{"formula": "amorphous gallium-zinc oxide (1:5 Ga:Zn)", "case": "O atom (bonded to 1 Ga and 2 Zn; to 1 Ga and 3 Zn without the defect; 1.77 Å from the defect) at an O vacancy (charge +2; the missing O was bonded to 1 Ga and 2 Zn; nearest metals Ga at 1.8 Å, Zn at 2.1 Å, Zn at 2.5 Å, Zn at 3.2 Å and Zn at 3.6 Å)", "xc": "DFT-r2SCAN", "remark": "not checked against measurements; a learned potential made the glass; without the cell's charged background, about 0.2 eV higher per unit of positive charge; with the core hole its sign may differ", "initial-state O 1s binding-energy shift (relative to its element's mean in the defect-free film) [eV]": 0.33, "initial-state O 1s binding-energy shift (relative to the same atom without the defect) [eV]": 0.07}
{"formula": "unpassivated Si(111)-2×2 surface with silicon adatoms", "case": "reaction SiH2Br2(g) → SiH2Br* + Br* (dissociative adsorption; SiH2Br goes to the Si rest atom and Br to the Si adatom) at an adatom and the nearest rest atom (bare Si and bare Si), lateral cell area of 1.54 nm²", "xc": "rev-vdW-DF2//r²SCAN+rVV10", "remark": "r2SCAN+rVV10 missed its lab check on barriers; a lower path may exist", "activation barrier (from the adsorbed state) [eV]": 0.34, "transition-state energy (relative to the separated reactants) [eV]": -0.15, "reverse barrier [eV]": 1.94, "overall barrier (largest rise from any state to a later one) [eV]": 0.34}
{"formula": "gaseous GaMeCl", "case": "name: chloro(methyl)gallium", "xc": "binary-encounter-Bethe (BEB) theory on G0W0 levels//ωB97X-D3(BJ)", "remark": "not checked against measurements", "total electron-impact ionization cross section at 70 eV [Å²]": 10.0, "total electron-impact ionization cross section at 100 eV [Å²]": 9.64, "total electron-impact ionization cross section at 200 eV [Å²]": 7.67, "total electron-impact ionization cross section at 500 eV [Å²]": 4.66, "total electron-impact ionization cross section at 1000 eV [Å²]": 2.91}
{"formula": "InAl7N8", "sg": "Cm, #8", "case": "iridium-for-indium substitution, ordered alloy", "xc": "DFT-HSE06", "remark": "spin-orbit coupling matters here, and is left out; less sure for a partly filled d or f shell; the host's gap may be too narrow", "transition level above valence band (+2/+1) [eV]": 1.60, "transition level below conduction band (+2/+1) [eV]": 2.94, "transition level above valence band (+1/0) [eV]": 2.31, "transition level below conduction band (+1/0) [eV]": 2.23, "transition level above valence band (0/-1) [eV]": 3.00, "transition level below conduction band (0/-1) [eV]": 1.54}
{"formula": "hafnium silicate (HfSiO4)", "sg": "I4_1/amd, #141", "case": "iron-for-hafnium substitution, charge 0, spin 3, about C1 symmetry, nucleus: O with 1 Si at 1.63 Å, 1 Fe at 1.99 Å and 1 Hf at 2.23 Å, 1.99 Å from the atom with the most spin, mean of 2 alike", "xc": "DFT-HSE06", "remark": "the ground state is unsure; the sign means little, as η is near 1", "quadrupole coupling eQVzz/h of ¹⁷O [MHz]": 3.32, "field-gradient asymmetry η": 0.92}
{"formula": "an extra Fe atom in organosilicate glass (SiCOH) with two methyl groups to three Si", "case": "charge +2, mean over cells' lowest sites", "xc": "DFT-r2SCAN", "remark": "the glass is a bond-switching model", "Bader charge of Fe [e]": 1.48, "net spin moment [μB]": 4}
{"formula": "sapphire (alumina)", "case": "zinc-for-aluminum substitution next to a nitrogen-for-oxygen substitution, charge 0, spin 1, about C1 symmetry, nucleus: O with 3 Al at 1.83 to 1.93 Å and 1 Zn at 2.14 Å, 2.68 Å from the atom with the most spin", "xc": "DFT-HSE06", "net p spin on the atom (in its PAW sphere) [electrons]": 0.062}
{"formula": "monoclinic P21/c Hf0.5Zr0.5O2 with 18.8% cation-site Ho doping and 4.69% of O sites vacant for charge compensation", "case": "unstressed, disorder represented by a single Hf13Zr13Ho6O61 quasirandom cell", "xc": "r²SCAN+rVV10", "remark": "not checked against measurements; the polar phase is strongly distorted; a more distorted form of the stress-free polar phase is lower", "energy relative to the polar Pca21 phase [meV per formula unit]": -5.5}